Compound; Symmetry; System; Method; Remark; Result; measured
rhombohedral ZnHgSi₂O₆; R3; -; r²SCAN; without LO-TO splitting; top zone-centre optical mode 814 cm^-1; -
Cs2MgPbTe4; I-42m; -; rMS-RPBEl; -; formation energy per atom -0.7 eV per atom; -
orthorhombic VWMoSi₆; Fmm2; -; GGA-PBEsol; -; bulk modulus B 212 GPa; -
V2AlC; R3m; -; GGA-PBEsol; -; cell volume per atom 12 Å³/atom; -
Ga4AlN4Sb; R3m; -; GGA-PBEsol; -; formation energy per atom -0.5 eV per atom; -
monoclinic Na₃In₃Se₂S₄; C2/m; -; r2SCAN+rVV10; -; cell volume per atom 22 Å³/atom; -
orthorhombic Ag₃PdCu₂Sn₂; Amm2; -; HISS; -; cell volume per atom 17 Å³/atom; -
cubic MnSTe; F4̄3m; -; PET-OMat-S (machine-learned potential); -; lowest zone-centre optic mode frequency (negative when imaginary) 105.0 cm^-1; -
Ge4S7O; Cm; -; HSE; doubtful: it includes the strain energy of another functional's geometry; formation energy per atom -0.3 eV per atom; -
MgGe2HgTe4; P2/m; -; r²SCAN; -; cell volume per atom 27 Å³/atom; -
monoclinic VPd; P2/m; -; r2SCAN+rVV10; -; cell volume per atom 14 Å³/atom; -
tetragonal BaScIn₂; P4/mmm; cell parameters taken from BaYIn₂; r²SCAN; -; "average nearest-neighbour interatomic distance 3.278 angstrom; average distance from the Sc site to its 8 nearest neighbors 3.208 angstrom"; -
Sc2Se3; P21/m; -; PET-MAD-S 1.6+D3(BJ) (machine-learned potential); -; "G_VRH 28.29 GPa; isotropic Young's modulus in the Voigt–Reuss–Hill (VRH) scheme 70.56 GPa; Poisson's ratio ν_H in the Hill approximation 0.247; longitudinal wave speed c_L in a polycrystal 4.324 km s⁻¹; S-wave velocity of the polycrystalline material 2.506 km s⁻¹; elastic Debye temperature θ_D 286.7 K"; -
cubic TaPtAl; F4̄3m; under uniaxial strain of -1.2% in the [110] direction; mBEEF; -; cell volume per atom 18 Å³/atom; -
Ba3HfZrSnO9; P3m1; -; GGA-PBEsol; doubtful; hole effective mass (harmonic mean over directions) 1.178 m0; -
tetragonal AlGa₃P₂N₂; I4/mmm; -; GAM; -; formation energy per atom 0.6 eV per atom; -
orthorhombic Hf₂Nb₂CN; Cmmm; cell parameters taken from Hf₂Zr₂CN; GGA-PBEsol; -; "λ 0.582; electronic mean free path at room temperature 3.438 nm"; -
trigonal GeZr₄S₃Se₇; P3m1; -; SevenNet-l3i5+D3(BJ) (machine-learned potential); -; "G_VRH 17.20 GPa; isotropic Young's modulus in the Voigt–Reuss–Hill (VRH) scheme 44.26 GPa; elastic stiffness coefficient c11 102.5 GPa; elastic stiffness coefficient c12 34.50 GPa; elastic stiffness coefficient c13 14.10 GPa; elastic stiffness coefficient c33 34.23 GPa"; -
NiAs-type NbS; -; -; BLYP; without LO-TO splitting; top zone-centre optical mode 347 cm^-1; -
monoclinic InAl₃P₃As; Pm; cell parameters taken from GaAl₃P₃As; HSE; without LO-TO splitting; top zone-centre optical mode 476 cm^-1; -
orthorhombic WRuCoNi; Pmmm; -; HSE; doubtful; lowest zone-centre optic mode frequency (negative when imaginary) 140.4 cm^-1; -
rock-salt MgSe; -; -2% isotropic strain within the (001) plane; GGA-PBEsol; -; "E_strain 8.812 meV/atom; average in-plane stress (tensile positive) -3.271 GPa"; -
rhombohedral MgZnO₂; R3m; +2.4% isotropic strain within the (101̄0) plane; evGW0@r2SCAN; -; calculated bandgap energy 3.8 eV; Mg0.5Zn0.5O (alloy): band gap 4.5 eV (film, metastable solid solution)
n = 3 Ruddlesden–Popper Sr₄Ti₃O₁₀; -; +1% isotropic strain within the (001) plane; r2SCAN+D3(BJ); without LO-TO splitting; top zone-centre optical mode 760 cm^-1; -